Calculated properties

According to r²SCAN, H interstitial in amorphous In-Al-Zn-O (In:Al:Zn = 3:1:2) (charge +1, hydroxyl O bonded to In at 2.14, 2.22 and 2.56 Å, next O at 1.47 Å from H) (remark: a learned potential made the glass; this method's wavenumbers just missed their lab check) has a harmonic O-H stretch wavenumber of 2314 cm-1, a O-H bond length of 1.041 Å and a Bader charge of H of 0.63 e.